When Ga4B2P4SbAs (space group C222, no. 21) is calculated with DFT-r2SCAN, the ΔHf is -0.14 eV atom⁻¹. We ran optB88-vdW on Sb substituting for Sn (8-fold site) in BaPtSn3 (space group I4mm, no. 107) (site fraction 1/15) and found that its mean density of states in a window of roughly ±0.4 eV centred on EF is 0.352 states/eV per atom. When the (001) surface of Ag3Te2 (space group P-421m, no. 113) (10.2 Å thick film) is calculated with AM05, the mean density of states in a window of roughly ±0.2 eV centred on EF is 0.607 states/eV per atom. When a neutral Pd vacancy (13-fold site) in Pd5Al2 (space group P-1) (28-atom cell) is calculated with DFT-HSE06, the mean density of states in a window of roughly ±0.4 eV centred on EF is 0.294 states/eV per atom. We ran DFT-r2SCAN on P substituting for N (site 3 of 4) in V2W3CN4 (space group Amm2, no. 38) (site fraction 1/20) and found that its mean density of states in a window of roughly ±0.4 eV centred on EF is 0.373 states/eV per atom. When Ba8Ir4AlGa3 (space group R3m, no. 160) is calculated with PET-OMAD-S (machine-learned potential), the ΔHf is -0.36 eV atom⁻¹. When the (11-20) surface of PtNi2Si3 (space group R3m, no. 160) (3.7 Å thick film) is calculated with DFT-HSE06, the mean density of states in a window of roughly ±0.2 eV centred on EF is 0.468 states/eV per atom. We ran DFT-HSE06 on Mg2Pd3Sn2 (space group R3m) and found that its mean density of states in a window of roughly ±0.4 eV centred on EF is 0.320 states/eV per atom. When the (010) surface of arsenopyrite-type FeAsTe (9.1 Å thick film) is calculated with v2-sregTM, the conduction band minimum below the vacuum level is 5.00 eV. We ran PET-OMat-S (machine-learned potential) on S substituting for Cl (site 2 of 2) in ordered AgCl0.75Br0.25 (space group I-42m, no. 121) (site fraction 1/12) (remark: doubtful: it relaxed to a cell whose proportions differ from the given one's by over 8%) and found that its energy of substitution is 1.50 eV. We ran DFT-r2SCAN on As substituting for Pd (site 2 of 2) in D024 TiPd3 (space group P63/mmc, no. 194) (site fraction 1/36) (remark: doubtful: the average over energy may be far from the value at the Fermi level itself, and can even change the other way) and found that its mean density of states in a window of roughly ±0.4 eV centred on EF is 0.662 states/eV per atom. When ordered Hf0.5Zr2.5C2 (space group C2/m, no. 12) is calculated with DFT-r2SCAN, the a-axis lattice constant is 14.40 Å, the unit-cell edge length b is 3.331 Å, the c lattice constant is 6.666 Å, the theoretical density is 7.303 g/cm^3, the avg. NN distance rNN is 2.283 Å and the lattice angle β of the conventional cell is 103.9 °. We ran DFT-PBEsol on Bi substituting for Si in ordered Sn0.5Si0.5O2 (space group Cmmm, no. 65) (site fraction 1/4) (remark: doubtful) and found that its M_tot per cell is 0.148 Bohr magnetons and its maximum spin magnetic moment on a single atom is 0.018 Bohr magnetons. We ran DFT-PBEsol on a film with its surfaces parallel to the (101) planes of Fe8N (about 8 Å thick, with manganese in place of the outermost iron) and found that its avg. NN distance rNN is 1.995 Å, its vertical height h between the lowest and highest atoms is 7.008 Å and its nearest-neighbour distance from a substitution site to the rest of the slab is 1.830 Å. We ran DFT-PBEsol on a film with its surfaces parallel to the (11-20) planes of IrB (iridium monoboride) (about 14 Å thick, with ruthenium in place of the outermost iridium) and found that its work function φ is 4.95 eV. We ran DFT-PBEsol on N substituting for C in Ti4NbC4 (space group I4/m, no. 87) (site fraction 1/16) and found that its mean density of states in a window of roughly ±0.4 eV centred on EF is 0.379 states/eV per atom. When the (110) surface of CoPt4Zn (space group P4/mmm, no. 123) (3.9 Å thick film) is calculated with DFT-PBEsol, the calculated band gap is 0.00 eV. We ran DFT-r2SCAN on P substituting for N in V3AsN (space group Cmcm, no. 63) (site fraction 1/6) and found that its a-axis lattice constant is 3.201 Å, its unit-cell edge length b is 10.10 Å, its c lattice constant is 7.584 Å, its average bond length at the dopant site (6 nearest neighbors) is 2.239 Å and its atomic volume change ΔΩ/Ω0 is 3.553 %. When ordered BiSe0.5S1.5 (space group Cm, no. 8) is calculated with rMS-RPBEl, the calculated band gap is 1.29 eV. We ran HISS on the (100) surface of ordered Mg0.4Zn0.6Se (space group I-4m2, no. 119) (6.1 Å thick film) and found that its calculated band gap is 3.26 eV. We ran DFT (LDA) on the (11-20) surface of SrCuAs (space group P-6m2, no. 187) (8.3 Å thick film) and found that its VBM depth below vacuum is 3.53 eV. When a neutral Ba vacancy in BaCaZn2Sn2 (space group P-3m1) (24-atom cell, from the pure elements) is calculated with DFT-HSE06 (remark: doubtful: it includes the strain energy of another functional's geometry), the formation energy is 3.45 eV. We ran DFT-r2SCAN on Zr2NbCN2 (space group P-3m1, no. 164) and found that its mean density of states in a window of roughly ±0.2 eV centred on EF is 0.303 states/eV per atom. When FeIr3AgRh11 (space group P4/mmm, no. 123) is calculated with DFT-r2SCAN, the a-axis lattice constant is 3.826 Å and the c lattice constant is 15.25 Å.